First-principles data

triclinic W3TeF16 (space group P1) was studied in r2SCAN+rVV10, where its net moment equals 0.0 μB/atom.

Within r2SCAN, AuInSn (space group F-43m) is found to have a net moment of 0.0 μB/atom.

Within HSE06, orthorhombic CsGeOF (space group Pna2_1) is found to have a net moment of 0.0 μB/atom.

Within r2SCAN, orthorhombic TaCaAsO6 (space group Pna2_1) is found to have a net moment of 0.0 μB/atom.

rhombohedral Gd5Sc3O12 (gadolinium scandium oxide) (space group R-3) was studied in r2SCAN (remark: the magnetic order is undecided), where its net moment equals 0.0 μB/atom.

Within PBEsol, orthorhombic intermetallic Ba2PtAu2 (space group Cmcm) is found to have a net moment of 0.0 μB/atom.

CoZr16Br31 (space group R3m) was studied in r2SCAN+rVV10 (remark: the magnetic order is undecided), where its net moment equals 0.0 μB/atom.

clinoenstatite-type MgGeO3 was studied in HSE06, where its net moment equals 0.0 μB/atom.

cubic KNaTa2O6 (potassium sodium tantalum oxide) (space group Fm-3m) was studied in r2SCAN, where its net moment equals 0.0 μB/atom.

Within r2SCAN, tetragonal In2Sc8Ba2Si2O3 (space group I4/mmm) is found to have a net moment of 0.0 μB/atom.

rhombohedral RbZr6O12 (rubidium zirconium oxide) (space group R-3) was studied in PBEsol, where its net moment equals 0.0 μB/atom.

Within r2SCAN, Ti3AlSi5 (space group Cmcm) is found to have a net moment of 0.0 μB/atom.

Within r2SCAN, CsSc2OsS2 (space group P-3m1) is found to have a net moment of 0.0 μB/atom.

Within HSE06+D3, monoclinic Cs3TlW2S8 (cesium thallium tungsten sulfide) (space group Pc) is found to have a net moment of 0.0 μB/atom.

trigonal Ti10Cd2PbB16 (titanium cadmium lead boride) (space group P3m1) was studied in r2SCAN, where its net moment equals 0.0 μB/atom.

Within r2SCAN+rVV10, Rb3Zr2I7 (space group Pmma) is found to have a net moment of 0.0 μB/atom.

rhombohedral Ge2MoN4 (space group R3m) was studied in r2SCAN, where its net moment equals 0.0 μB/atom.

monoclinic IrSi (iridium silicide) (space group P2_1/c) was studied in r2SCAN, where its net moment equals 0.0 μB/atom.

orthorhombic intermetallic MoCoIr2 (space group Cmcm) was studied in r2SCAN, where its net moment equals 0.0 μB/atom.

orthorhombic Cu2ThTi2O7 (copper thorium titanium oxide) (space group Pnnm) was studied in HSE06, where its net moment equals 0.0 μB/atom.

orthorhombic Y5N3Te3 (space group Cmcm) was studied in r2SCAN, where its net moment equals 0.0 μB/atom.

orthorhombic In2AlP3 (indium aluminum phosphide) (space group Cmc2_1) was studied in r2SCAN, where its net moment equals 0.0 μB/atom.

trigonal AgCuPt2Sr5Sb4Cl2 (space group P3m1) was studied in r2SCAN+rVV10, where its net moment equals 0.0 μB/atom.

Within r2SCAN+rVV10, orthorhombic VK2SbSeS4 (space group Pnma) is found to have a net moment of 0.0 μB/atom.

orthorhombic Bi2SF4 (space group Cmc2_1) was studied in r2SCAN+rVV10, where its net moment equals 0.0 μB/atom.

hexagonal ZnSrOS (space group P6_3mc) was studied in r2SCAN+rVV10, where its net moment equals 0.0 μB/atom.

Within r2SCAN, monoclinic Ca9Fe2N8 (calcium iron nitride) (space group C2/m) is found to have a net moment of 0.0 μB/atom.

Within r2SCAN+rVV10, trigonal Pd3NiTe4Se4 (space group P3m1) is found to have a net moment of 0.0 μB/atom.

trigonal Mg2Sc2Hf2O9 (magnesium scandium hafnium oxide) (space group P-3c1) was studied in HSE06, where its net moment equals 0.0 μB/atom.

Within HSE06, K2ZnS2 (space group Ibam) is found to have a net moment of 0.0 μB/atom.

orthorhombic Mg2Pt5Ge (magnesium platinum germanide) (space group Pbam) was studied in r2SCAN, where its net moment equals 0.0 μB/atom.

Within r2SCAN, monoclinic KCu3WS4 (potassium copper tungsten sulfide) (space group P2) is found to have a net moment of 0.0 μB/atom.